CdLiNaS4Sn (P2/c) | HSE06+D3 | volume: 19 Å³ per atom
Cu3OPSe3 (Cm) | r2SCAN meta-GGA | density: 5.22 g/cm³ | energy above competing phases: 122 meV/atom | cohesive energy: 3.60 eV/atom
V9O23 (Pmmn) | r2SCAN+U | density: 2.81 g/cm³ | energy above competing phases: 82 meV/atom
BrCl3Tl4 (Im-3m) | r2SCAN+rVV10 | shear modulus: 13 GPa | Young's modulus: 34 GPa
B2SSe (P-1) | HSE06 hybrid DFT | net moment: 0.0 μB per atom
BeCl12Zr6 (R-3) | r2SCAN+rVV10 | density: 3.70 g/cm³ | energy above competing phases: -14 meV/atom | cohesive energy: 4.88 eV/atom
Mn3NaO12Ta2Ti2 (P-1) | r2SCAN meta-GGA | energy of formation: -2.7 eV per atom
Mg24O32PbZn7 (Pm-3m) | r2SCAN meta-GGA | net moment: 0.0 μB per atom
Cu2(HCO3)(NO3)3 (P21) | r2SCAN+U+rVV10 | net moment: 0.0 μB per atom
Mo2Ni3Pd3W (Pmmn) | r2SCAN meta-GGA | volume: 14 Å³ per atom
(100) AlCo4Mn3 surface (I4/mmm) | r2SCAN meta-GGA | surface energy: 2.4 J/m²
sodium ditungstate (Na2W2O7) (Cmce), Va_O center | r2SCAN, against HSE06's band edges | defect's donor level, below the conduction-band bottom: 1.19 eV | defect's deepest level, from the nearer band edge: 1.91 eV
Sr3Th2Sn2As6 (R-3m) | r2SCAN+rVV10 | shear modulus: 39 GPa | Young's modulus: 96 GPa
(101) chalcopyrite lithium aluminum telluride surface, against: water | HSE06, as a correction to r2SCAN+rVV10 (remark: from the mean of two faces 0.9 eV apart; about 0.3 eV more on a face of like energy) | ionisation energy by HSE06: 5.85 eV | electron affinity by HSE06: 2.77 eV
O15Sr5Ti4 (C2/m) | r2SCAN+U | energy of formation: -3.1 eV per atom
Ag3Au3CuGa2 (P-62m) | r2SCAN meta-GGA | shear modulus: 31 GPa | Young's modulus: 86 GPa
Bi2O5Ti (Cmc21) | r2SCAN meta-GGA | net moment: 0.0 μB per atom
Fe4Mn2Sn6Zr (Cmmm) | r2SCAN meta-GGA | bulk modulus: 105 GPa
AlMn3N (Pm-3m) | r2SCAN+rVV10 | bulk modulus: 137 GPa
Cr2GaO6V (C2/c) | HSE06 hybrid DFT | net moment: 0.0 μB per atom
BMg3Sb3 (P63/m) | r2SCAN+rVV10 | density: 3.18 g/cm³ | energy above competing phases: 370 meV/atom | cohesive energy: 2.87 eV/atom
(1-32) AlAs2KS5 surface (P1) | r2SCAN meta-GGA (remark: may be polar) | surface energy: 0.3 J/m²
GdI2KLa2O4 (P4/mmm) | r2SCAN+rVV10 (remark: the magnetic order is undecided) | net moment: 0.7 μB per atom
CsNa3Li12Ge4O16 (I4/m) | r2SCAN meta-GGA | bulk modulus: 72 GPa
HTi3 (R3m) | r2SCAN meta-GGA | bulk modulus: 122 GPa
La2MgO2Se2 (P42/nmc) | HSE06 hybrid DFT | computed least direct gap: 3.54 eV
α-scandium oxyhydroxide (Pnma) | HSE06 hybrid DFT | computed least direct gap: 6.62 eV
Fe13Ga3 (Amm2) | r2SCAN meta-GGA | density: 8.02 g/cm³ | energy above competing phases: 15 meV/atom | cohesive energy: 4.41 eV/atom | states at Fermi level: 0.57 per eV per atom
N2NaSc6 (P-3m1) | r2SCAN meta-GGA | mean surface energy of the equilibrium shape: 0.64 J/m² | share of the equilibrium shape on its main form of face: 64 % | elongation of the equilibrium shape: 1
Mn2NbO6Y (R3) | r2SCAN meta-GGA | computed band gap: 2.1 eV
La5O5RbTe3 (P4/nmm) | r2SCAN meta-GGA | volume: 24 Å³ per atom
LaInS3 (Pnma) | r2SCAN meta-GGA | net moment: 0.0 μB per atom